{"formula": "rhombohedral Li2HfMoO6", "sg": "R3", "case": "+1.6% biaxial strain in the (0001) plane", "xc": "GW (G0W0 from PBE)", "calculated smallest direct gap [eV]": 4.995}
{"formula": "lonsdaleite elemental silicon", "measured": "Si (Fd-3m): smallest direct gap = 3.48 eV", "xc": "optB86b-vdW", "calculated smallest direct gap [eV]": 1.062}
{"formula": "tetragonal CuGa5Se8", "sg": "P-42m", "case": "-3.6% uniaxial strain along [110], other dimensions held", "xc": "LDA", "calculated smallest direct gap [eV]": 0.406}
{"formula": "anticotunnite sodium monosulfide", "xc": "HSE06@PBE", "calculated smallest direct gap [eV]": 3.217}